| formula | symmetry | case | method | remark | workfunction [eV] |
|---|---|---|---|---|---|
| LaAg2Zn2 | - | (100) thin film, thickness: approx. 8 Å, indexing: ordered cell, substitution: Hg for outermost Ag | HISS | - | 3.66 |
| orthorhombic Y3GeTe2(100) | Immm | 6.3-Å-thick slab | HSE06 | - | 3.37 |
| hexagonal Ca2Au3Zn6(10-10) | P-62m | 19.8-Å-thick slab | HSE06 | - | 3.69 |
| rhombohedral YZrPSe(11-20) | R3m | 7.5-Å-thick slab | LDA | - | 3.62 |
| tetragonal CoNi2Zn(110) | P4/mmm | 7.1-Å-thick slab | PBEsol | - | 4.79 |
| LaIr4B4 | P42/n | (001) surface, 4.0 Å film | r2SCAN | - | 4.52 |
| cubic LiTaIrAl(110) | F-43m | 19.4-Å-thick slab | LDA | - | 3.86 |
| monoclinic Ti4CO5(100) | C2/m | 6.1-Å-thick slab | LDA | doubtful | 3.59 |
| Ca5Ag4Zn | - | (101) thin film, ~7 Å thick ({510} of the parent cubic lattice), outermost Ag replaced by Au | r2SCAN | - | 3.22 |
| monoclinic CoCu2Al8(001) | C2/m | 14.9-Å-thick slab | HSE06 | - | 4.23 |
| Ca3Ga4Si2 | - | (110) thin film, thickness: approx. 8 Å, indexing: ordered cell, substitution: Y for outermost Ca | PBEsol | - | 4.17 |
| orthorhombic MnAlSi(010) | Pnma | 6.0-Å-thick slab | PBEsol | - | 4.40 |
| HfNbAg | - | (100) thin film, about 8 Å thick, with lithium in place of the outermost silver | PBEsol | - | 3.34 |
| tetragonal Zr5NiZn4(101) | P4/mmm | 9.6-Å-thick slab | PBEsol | - | 4.09 |
| tetragonal YSc2Pd3(110) | P4/mmm | 9.4-Å-thick slab | PBEsol | - | 3.42 |
| rhombohedral Ba2NiZn(11-20) | R3m | 6.5-Å-thick slab | r2SCAN | - | 2.46 |
| tetragonal Co5Pd(110) | P4/mmm | 5.4-Å-thick slab | PBEsol | - | 4.90 |
| Zr3Ta2AlC2 | P3m1 | (11-20) surface, 6.3 Å film | MGGAC | - | 3.29 |
| MgLaPd2Ge2 | - | (10-10) film, about 8 Å thick (on the ordered crystal's own axes), with Ni for the outermost Pd | PBEsol | - | 3.74 |
| Zr2Ni7 | C2/m | (001) surface, 6.0 Å film | LDA | - | 5.13 |
| orthorhombic IrB(100) | Cmcm | 6.0-Å-thick slab | TASK | - | 4.59 |
| tetragonal MoIr(110) | P4/mmm | 9.7-Å-thick slab | HSE06 | - | 4.61 |
| FePd2Ni6 | C2/m | (010) surface, 7.1 Å film | HSE06 | - | 4.18 |
| Ir8Cu | I4/mmm | (100) surface, 8.1 Å film | HSE06 | - | 4.62 |